Computed values

1. CdPbMgO<sub>2</sub>ICl (Cm): DFT-PBEsol lowest optical phonon at the zone centre (negative if imaginary) 44.58 cm⁻¹, mean electronic relative permittivity 5.186, long-wavelength refractive index (mean over directions) 2.277
2. Sn<sub>2</sub>Cu<sub>2</sub>Pd (P-6m2): HSE12s lowest optical phonon at the zone centre (negative if imaginary) 37.88 cm⁻¹
3. NbY<sub>2</sub>KO<sub>6</sub> (R3): DFT-PBEsol lowest optical phonon at the zone centre (negative if imaginary) 94.26 cm⁻¹, mean electronic relative permittivity 4.150, long-wavelength refractive index (mean over directions) 2.037, birefringence (extraordinary less ordinary index) -0.058
4. SiH3Cl (Cmc21), at 4 GPa: MACE-MPA-0+D3(BJ) (machine-learned potential) lowest optical phonon at the zone centre (negative if imaginary) 103.8 cm⁻¹
5. AgGeSb (P2<sub>1</sub>3): DFT-PBEsol lowest optical phonon at the zone centre (negative if imaginary) 25.86 cm⁻¹
6. BaLi<sub>2</sub>Na<sub>2</sub>P<sub>2</sub> (R-3m): SG4 lowest optical phonon at the zone centre (negative if imaginary) 84.59 cm⁻¹
7. Zr2Te3SeCl4 (Cm), +1.5% shear strain between [100] and [010]: hybrid DFT (HSE06) lowest optical phonon at the zone centre (negative if imaginary) 53.60 cm⁻¹
8. CuBa<sub>4</sub>LiC<sub>2</sub>O<sub>10</sub> (I-42m), +0.75% strain applied along the [100] axis: PET-OMAD-S+D3(BJ) (machine-learned potential) lowest optical phonon at the zone centre (negative if imaginary) 69.24 cm⁻¹
9. MgCN<sub>2</sub> (P6<sub>3</sub>/mmc): DFT-PBEsol lowest optical phonon at the zone centre (negative if imaginary) 31.52 cm⁻¹, mean lattice thermal conductivity at 300 K 21.66 W/(m K), lattice thermal conductivity across the c axis at 300 K 21.39 W/(m K), lattice thermal conductivity along the c axis at 300 K 22.21 W/(m K), mean lattice thermal conductivity at 300 K with a single isotope of each element 22.26 W/(m K)
10. Mo<sub>3</sub>S<sub>3</sub>Se<sub>2</sub>Te (Cm): MACE-MPA-0+D3(BJ) (machine-learned potential) lowest optical phonon at the zone centre (negative if imaginary) 96.37 cm⁻¹
11. Cu<sub>4</sub>PdYb (F-43m): MACE-MPA-0 (machine-learned potential) lowest optical phonon at the zone centre (negative if imaginary) 72.33 cm⁻¹
12. Zr3Hf2NbN6 (P3m1): MACE-MPA-0 (machine-learned potential) lowest optical phonon at the zone centre (negative if imaginary) 66.62 cm⁻¹